First-principles data

bare Ru(0001) surface, tricarbonyl(1,3-cyclohexadiene)ruthenium adsorbed on a full inhibitor layer of butylphosphonic acid (bound by BuPO3H2 → PC4H10O3* + ½ H2; 5.7 per nm²), 1.57 nm² cell by transition-state theory on r²SCAN+rVV10 (remark: not checked against measurements; the reference layer relaxed to a lower form; with estimated vibrations) => log10 of the first-order rate constant for molecular desorption in s⁻¹ at 150 °C 12.3
NH2/NH3-terminated AlN(0001), with NH2 on 3/4 and NH3 on 1/4 of the topmost Al atoms, Mo(CO)6 adsorbed, 1.00 nm² cell by transition-state theory on HSE06-D3(BJ)//r²SCAN+rVV10 (remark: not checked against measurements; the polar slab has an unscreened field) => log10 of the first-order rate constant for molecular desorption in s⁻¹ at 150 °C 12.2
amorphous SiO2 with 4.1 OH per nm², tricarbonyl(trimethylenemethane)ruthenium adsorbed on a full inhibitor layer of 2,2,6,6-tetramethyl-3,5-heptanedione (enol) (bound by Hthd + OH* → C11H19O2* + H2O; 1.4 per nm²), 1.45 nm² cell by transition-state theory on optB88-vdW//r²SCAN+rVV10 (remark: not checked against measurements; one patch of a glass that a learned potential made; the reference layer relaxed to a lower form; the slab has a lower form; with estimated vibrations) => log10 of the first-order rate constant for molecular desorption in s⁻¹ at 150 °C 9.9, log10 of the first-order rate constant for molecular desorption in s⁻¹ at 250 °C 11.4, log10 of the first-order rate constant for molecular desorption in s⁻¹ at 350 °C 12.4
amorphous HfO2 with 6.7 OH per 100 Å² of surface, tetrakis(ethylmethylamido)hafnium adsorbed on a full inhibitor layer of butanethiol (bound by BuSH + OH* → C4H9S* + H2O; 3.3 per nm²), 1.19 nm² cell by transition-state theory on ωB97M-V//r²SCAN+rVV10 (remark: not checked against measurements; one patch of a glass that a learned potential made; with estimated vibrations) => log10 of the first-order rate constant for molecular desorption in s⁻¹ at 150 °C 10.1, log10 of the first-order rate constant for molecular desorption in s⁻¹ at 250 °C 12.1
clean TiN(100) surface, bis(ethylcyclopentadienyl)ruthenium adsorbed on a full inhibitor layer of butyltrihydroxysilane (bound by Si(nBu)(OH)3 → SiC4H11O3* + ½ H2; 5.6 per nm²), less one molecule per cell,, 1.78 nm² cell by transition-state theory on rev-vdW-DF2//r²SCAN+rVV10 (remark: not checked against measurements; with estimated vibrations) => log10 of the first-order rate constant for molecular desorption in s⁻¹ at 150 °C 12.6
amorphous Al2O3 with 7.2 OH per 100 Å² of surface, MoF6 adsorbed on a full inhibitor layer of butylphosphonic acid (bound by BuPO3H2 + OH* → PC4H10O3* + H2O; 5.4 per nm²), 1.11 nm² cell by transition-state theory on r²SCAN+rVV10 (remark: not checked against measurements; one patch of a glass that a learned potential made; the reference layer relaxed to a lower form; the slab has a lower form; with estimated vibrations) => log10 of the first-order rate constant for molecular desorption in s⁻¹ at 250 °C 12.9
bare W(110) surface, tricarbonyl(trimethylenemethane)ruthenium adsorbed on a full inhibitor layer of trimethoxy(propyl)silane (bound by Si(nPr)(OMe)3 → SiC5H13O2* + CH2O* + ½ H2; 2.0 per nm²), 1.48 nm² cell by transition-state theory on rev-vdW-DF2//r²SCAN+rVV10 (remark: not checked against measurements; with estimated vibrations) => log10 of the first-order rate constant for molecular desorption in s⁻¹ at 150 °C 12.0
bare Mo(110) surface, tricarbonyl(cycloheptatriene)molybdenum adsorbed on a full inhibitor layer of 3-hexyne (bound by hexyne → C6H9* + ½ H2; 3.3 per nm²), less one molecule per cell,, 1.54 nm² cell by transition-state theory on r²SCAN+rVV10 (remark: not checked against measurements; with estimated vibrations) => log10 of the first-order rate constant for molecular desorption in s⁻¹ at 150 °C 12.2
bare Cu(111) surface, tetrakis(dimethylamido)hafnium adsorbed on a full inhibitor layer of pivalic acid (bound by tBuCOOH → C5H9O2* + ½ H2; 3.4 per nm²), 1.48 nm² cell by transition-state theory on optB88-vdW//r²SCAN+rVV10 (remark: not checked against measurements; with estimated vibrations) => log10 of the first-order rate constant for molecular desorption in s⁻¹ at 150 °C 10.9, log10 of the first-order rate constant for molecular desorption in s⁻¹ at 250 °C 12.5
hydroxylated monoclinic ZrO2(-111) facet bearing 4.5 bridging OH groups per square nanometer, inhibitor layer of pyridine (bound by pyridine → pyridine*), 1.33 nm² cell, 0.8 molecules per nm² by transition-state theory on HSE06-D3(BJ)//r²SCAN+rVV10 (remark: r2SCAN+rVV10 missed its lab check on layers' densities and losses; this layer may not form) => log10 of the first-order rate constant for molecular desorption in s⁻¹ at 150 °C 3.4, log10 of the first-order rate constant for molecular desorption in s⁻¹ at 250 °C 6.0, log10 of the first-order rate constant for molecular desorption in s⁻¹ at 350 °C 7.8, log10 of the first-order rate constant for molecular desorption in s⁻¹ at 450 °C 9.0
amorphous Ta2O5 with 4.7 OH per 100 Å² of surface, tetrakis(dimethylamido)hafnium adsorbed on a full inhibitor layer of (dimethylamino)trimethylsilane (bound by SiMe3(NMe2) + H* → SiC3H9* + C2H7N; 3.9 per nm²), less one molecule per cell,, 1.27 nm² cell by transition-state theory on ωB97M-V//r²SCAN+rVV10 (remark: not checked against measurements; one patch of a glass that a learned potential made; the slab has a lower form; with estimated vibrations) => log10 of the first-order rate constant for molecular desorption in s⁻¹ at 150 °C 12.5
bare Pt(111) surface, full inhibitor layer of aniline (bound by aniline → aniline*), 1.67 nm² cell, 1.8 molecules per nm² by transition-state theory on r²SCAN+rVV10 (remark: this method missed its lab check on layers' densities and losses) => log10 of the first-order rate constant for molecular desorption in s⁻¹ at 150 °C -2.7, log10 of the first-order rate constant for molecular desorption in s⁻¹ at 250 °C 1.6, log10 of the first-order rate constant for molecular desorption in s⁻¹ at 350 °C 4.5, log10 of the first-order rate constant for molecular desorption in s⁻¹ at 450 °C 6.6